{"formula": "a-InZnO (In:Zn = 1:5)", "case": "O atom (bonded to 3 Zn; 2.83 Å from the defect) at interstitial H (charge -1; as a hydroxyl; nearest metals Zn at 2.4 Å, Zn at 2.4 Å, In at 2.6 Å, Zn at 2.7 Å and In at 2.9 Å)", "xc": "LAK on r2SCAN geometries", "remark": "such values missed their lab check; a learned potential made the glass; it may ionize in a larger cell; metals trap two of the electrons, and in HSE06 such forms are almost never as stable as charge +1", "¹⁷O NMR quadrupolar coupling parameter C_Q [MHz]": 3.89}
{"formula": "a-GaZnO (Ga:Zn = 1:1)", "case": "O atom (bonded to 1 Ga and 2 Zn; 3.68 Å from the defect) at an O vacancy holding one H (charge -1; as H on metal; the missing O was bonded to 1 Ga and 3 Zn; nearest metals Zn at 1.7 Å, Ga at 1.7 Å, Zn at 1.8 Å, Zn at 2.1 Å and Zn at 3.7 Å)", "xc": "r2SCAN", "remark": "such values missed their lab check; a learned potential made the glass; it may ionize in a larger cell; metals trap two of the electrons; the sign means little, as η is near 1", "¹⁷O NMR quadrupolar coupling parameter C_Q [MHz]": 3.96, "quadrupole asymmetry parameter η": 0.93}
{"formula": "a-In–Ga–Zn–O with cation ratio In:Ga:Zn = 1:1:4", "case": "O atom (bonded to 1 In, 1 Ga and 2 Zn; 3.11 Å from the defect) at interstitial H (charge -1; as H on metal; nearest metals Zn at 1.6 Å, Zn at 1.7 Å, In at 2.9 Å, In at 2.9 Å and Zn at 3.0 Å)", "xc": "LAK on r2SCAN geometries", "remark": "such values missed their lab check; a learned potential made the glass; usually not the lowest form at this charge", "¹⁷O NMR quadrupolar coupling parameter C_Q [MHz]": 2.05}
{"formula": "a-In–Ga–Zn–O with cation ratio In:Ga:Zn = 2:3:1", "case": "O atom (bonded to 1 Ga and 2 Zn at 1.83 to 1.89 Å), quenched sample no. 6, free of defects", "xc": "HSE06 on r2SCAN geometries", "remark": "such values missed their lab check; a learned potential made the glass", "¹⁷O NMR quadrupolar coupling parameter C_Q [MHz]": 4.83}
{"formula": "a-In–Ga–Zn–O with cation ratio In:Ga:Zn = 2:1:3", "case": "O atom (bonded to 2 In and 2 Zn; 2.46 Å from the defect) at an O vacancy (charge +2; the missing O was bonded to 3 In and 1 Zn; nearest metals In at 2.1 Å, In at 2.4 Å, In at 2.7 Å, Zn at 2.8 Å and Zn at 3.4 Å)", "xc": "r2SCAN", "remark": "such values missed their lab check; a learned potential made the glass; includes a lasting rearrangement of the glass", "¹⁷O NMR quadrupolar coupling parameter C_Q [MHz]": 3.46, "quadrupole asymmetry parameter η": 0.86}
{"formula": "amorphous Ga2O3", "case": "O atom (bonded to 3 Ga; 3.06 Å from the defect) at an O vacancy (charge 0; the missing O was bonded to 3 Ga; nearest metals Ga at 1.4 Å, Ga at 1.7 Å, Ga at 2.3 Å, Ga at 3.3 Å and Ga at 3.4 Å)", "xc": "r2SCAN", "remark": "such values missed their lab check; a learned potential made the glass; includes a lasting rearrangement of the glass", "¹⁷O NMR quadrupolar coupling parameter C_Q [MHz]": 5.00, "quadrupole asymmetry parameter η": 0.40}
{"formula": "a-In–Ga–Zn–O with cation ratio In:Ga:Zn = 2:1:1", "case": "O atom (bonded to 2 In and 1 Ga; 3.33 Å from the defect) at an O vacancy holding one H (charge -1; as H on metal; the missing O was bonded to 1 In, 1 Ga and 1 Zn; nearest metals Ga at 1.5 Å, In at 1.8 Å, Zn at 2.1 Å, In at 3.6 Å and In at 3.6 Å)", "xc": "HSE06 on r2SCAN geometries", "remark": "such values missed their lab check; a learned potential made the glass; it may ionize in a larger cell; metals trap two of the electrons, and in HSE06 such forms are almost never as stable as charge +1", "¹⁷O NMR quadrupolar coupling parameter C_Q [MHz]": 4.52}
{"formula": "a-InGaO (In:Ga = 1:1)", "case": "O atom (bonded to 2 In and 1 Ga; 2.44 Å from the defect) at interstitial H (charge -1; as a hydroxyl; nearest metals In at 2.5 Å, In at 2.5 Å, In at 2.6 Å, In at 2.8 Å and Ga at 3.0 Å)", "xc": "HSE06 on r2SCAN geometries", "remark": "such values missed their lab check; a learned potential made the glass; metals trap two of the electrons, and in HSE06 such forms are almost never as stable as charge +1; includes a lasting rearrangement of the glass", "¹⁷O NMR quadrupolar coupling parameter C_Q [MHz]": 4.45}
{"formula": "a-GaZnO (Ga:Zn = 1:5)", "case": "O atom (bonded to 2 Ga and 1 Zn at 1.81 to 1.95 Å), quenched sample no. 6, free of defects", "xc": "r2SCAN", "remark": "such values missed their lab check; a learned potential made the glass", "¹⁷O NMR quadrupolar coupling parameter C_Q [MHz]": 5.28, "quadrupole asymmetry parameter η": 0.24}
{"formula": "amorphous In-Ga oxide (In:Ga = 2:1)", "case": "O atom (bonded to 3 In and 1 Ga; 3.18 Å from the defect) at an O vacancy (charge +2; the missing O was bonded to 4 In; nearest metals In at 2.2 Å, In at 2.4 Å, In at 2.6 Å, In at 2.7 Å and In at 3.5 Å)", "xc": "LAK on r2SCAN geometries", "remark": "such values missed their lab check; a learned potential made the glass", "¹⁷O NMR quadrupolar coupling parameter C_Q [MHz]": -2.35}
{"formula": "a-InGaO (In:Ga = 1:5)", "case": "O atom (bonded to 1 In and 2 Ga; 3.58 Å from the defect) at an O vacancy holding one H (charge +1; as H on metal; the missing O was bonded to 1 In and 2 Ga; nearest metals Ga at 1.9 Å, Ga at 2.1 Å, In at 2.2 Å, Ga at 3.6 Å and Ga at 3.6 Å)", "xc": "HSE06 on r2SCAN geometries", "remark": "such values missed their lab check; a learned potential made the glass", "¹⁷O NMR quadrupolar coupling parameter C_Q [MHz]": 6.35}
{"formula": "amorphous In-Ga oxide (In:Ga = 1:2)", "case": "O atom (bonded to 2 In and 2 Ga at 1.96 to 2.26 Å), defect-free, quenched sample 3", "xc": "HSE06 on r2SCAN geometries", "remark": "such values missed their lab check; a learned potential made the glass", "¹⁷O NMR quadrupolar coupling parameter C_Q [MHz]": 4.14}
{"formula": "a-InZnO (In:Zn = 1:2)", "case": "O atom (bonded to 2 In and 2 Zn at 2.00 to 2.19 Å), quenched sample no. 3, free of defects", "xc": "r2SCAN", "remark": "such values missed their lab check; a learned potential made the glass", "¹⁷O NMR quadrupolar coupling parameter C_Q [MHz]": 2.75, "quadrupole asymmetry parameter η": 0.88}
{"formula": "glassy In2O3", "case": "O atom (bonded to 4 In; 3.94 Å from the defect) at an O vacancy holding one H (charge +1; as H on metal; the missing O was bonded to 4 In; nearest metals In at 2.0 Å, In at 2.4 Å, In at 2.5 Å, In at 2.6 Å and In at 3.4 Å)", "xc": "r2SCAN", "remark": "such values missed their lab check; a learned potential made the glass", "¹⁷O NMR quadrupolar coupling parameter C_Q [MHz]": -1.73, "quadrupole asymmetry parameter η": 0.82}
{"formula": "amorphous In-Ga-Zn oxide (In:Ga:Zn = 5:1:3)", "case": "O atom (bonded to 1 In and 2 Ga; 1.82 Å from the defect) at interstitial H (charge -1; as a hydroxyl; nearest metals Zn at 2.6 Å, In at 2.6 Å, Ga at 2.6 Å, Zn at 2.6 Å and Ga at 2.7 Å)", "xc": "HSE06 on r2SCAN geometries", "remark": "such values missed their lab check; a learned potential made the glass; it may ionize in a larger cell; metals trap two of the electrons, and in HSE06 such forms are almost never as stable as charge +1; includes a lasting rearrangement of the glass", "¹⁷O NMR quadrupolar coupling parameter C_Q [MHz]": 5.02}
{"formula": "a-GaZnO (Ga:Zn = 2:1)", "case": "O atom (bonded to 2 Ga and 1 Zn; 3.44 Å from the defect) at interstitial H (charge -1; as H on metal; nearest metals Zn at 1.6 Å, Ga at 1.8 Å, Ga at 2.9 Å, Zn at 3.1 Å and Zn at 3.2 Å)", "xc": "LAK on r2SCAN geometries", "remark": "such values missed their lab check; a learned potential made the glass; usually not the lowest form at this charge", "¹⁷O NMR quadrupolar coupling parameter C_Q [MHz]": 5.59}
{"formula": "a-GaZnO (Ga:Zn = 5:1)", "case": "O atom (bonded to 3 Ga; 3.37 Å from the defect) at an O vacancy (charge 0; the missing O was bonded to 3 Ga; nearest metals Ga at 1.4 Å, Ga at 1.6 Å, Ga at 2.6 Å, Ga at 3.3 Å and Ga at 3.3 Å)", "xc": "LAK on r2SCAN geometries", "remark": "such values missed their lab check; a learned potential made the glass; includes a lasting rearrangement of the glass", "¹⁷O NMR quadrupolar coupling parameter C_Q [MHz]": 6.28}
{"formula": "a-In–Ga–Zn–O with cation ratio In:Ga:Zn = 1:4:1", "case": "O atom (bonded to 3 Ga at 1.86 to 1.96 Å), quenched sample no. 3, free of defects", "xc": "r2SCAN", "remark": "such values missed their lab check; a learned potential made the glass", "¹⁷O NMR quadrupolar coupling parameter C_Q [MHz]": 4.48, "quadrupole asymmetry parameter η": 0.59}
{"formula": "a-In–Ga–Zn–O with cation ratio In:Ga:Zn = 2:1:2", "case": "O atom (bonded to 1 In and 2 Zn; 3.88 Å from the defect) at an O vacancy holding two H (charge 0; as two H on metals; the missing O was bonded to 2 In and 1 Zn; nearest metals Zn at 2.0 Å, In at 2.1 Å, Zn at 2.9 Å, In at 3.1 Å and Zn at 3.4 Å)", "xc": "LAK on r2SCAN geometries", "remark": "such values missed their lab check; a learned potential made the glass; includes a lasting rearrangement of the glass", "¹⁷O NMR quadrupolar coupling parameter C_Q [MHz]": 4.34}
{"formula": "a-In–Ga–Zn–O with cation ratio In:Ga:Zn = 4:1:1", "case": "O atom (bonded to 3 In and 1 Zn at 2.06 to 2.22 Å), quenched sample no. 5, free of defects", "xc": "r2SCAN", "remark": "such values missed their lab check; a learned potential made the glass", "¹⁷O NMR quadrupolar coupling parameter C_Q [MHz]": 2.70, "quadrupole asymmetry parameter η": 0.79}
{"formula": "a-InZnO (In:Zn = 2:1)", "case": "O atom (bonded to 2 In and 2 Zn; 3.44 Å from the defect) at interstitial H (charge -1; as H on metal; nearest metals In at 1.8 Å, In at 1.9 Å, Zn at 2.6 Å, In at 3.2 Å and Zn at 3.5 Å)", "xc": "HSE06 on r2SCAN geometries", "remark": "such values missed their lab check; a learned potential made the glass; usually not the lowest form at this charge", "¹⁷O NMR quadrupolar coupling parameter C_Q [MHz]": -1.54}
{"formula": "amorphous In-Ga-Zn oxide (In:Ga:Zn = 1:3:6)", "case": "O atom (bonded to 2 Ga and 1 Zn; to 1 In, 2 Ga and 1 Zn without the defect; 3.20 Å from the defect) at an O vacancy with one H 2.4 Å away (charge -1; as H on metal; the missing O was bonded to 2 In, 1 Ga and 1 Zn; the metals nearest to the vacant site are In at 1.7 Å, Ga at 1.9 Å, Zn at 2.3 Å, In at 2.6 Å and Zn at 3.4 Å)", "xc": "LAK on r2SCAN geometries", "remark": "such values missed their lab check; a learned potential made the glass; it may ionize in a larger cell; metals trap two of the electrons, and in HSE06 such forms are almost never as stable as charge +1", "¹⁷O NMR quadrupolar coupling parameter C_Q [MHz]": 4.07}
{"formula": "a-GaZnO (Ga:Zn = 1:2)", "case": "O atom (bonded to 1 Ga and 3 Zn; to 1 Ga and 2 Zn without the defect; 2.78 Å from the defect) at an O vacancy holding two H (charge 0; as two H on metals; the missing O was bonded to 1 Ga and 3 Zn; nearest metals Zn at 2.0 Å, Ga at 2.2 Å, Zn at 2.3 Å, Zn at 2.3 Å and Ga at 3.3 Å)", "xc": "HSE06 on r2SCAN geometries", "remark": "such values missed their lab check; a learned potential made the glass; the sign means little, as η is near 1", "¹⁷O NMR quadrupolar coupling parameter C_Q [MHz]": -3.32}
{"formula": "a-In–Ga–Zn–O with cation ratio In:Ga:Zn = 3:2:1", "case": "O atom (bonded to 1 In, 1 Ga and 1 Zn at 1.86 to 2.11 Å), quenched sample no. 3, free of defects", "xc": "r2SCAN", "remark": "such values missed their lab check; a learned potential made the glass", "¹⁷O NMR quadrupolar coupling parameter C_Q [MHz]": 6.76, "quadrupole asymmetry parameter η": 0.50}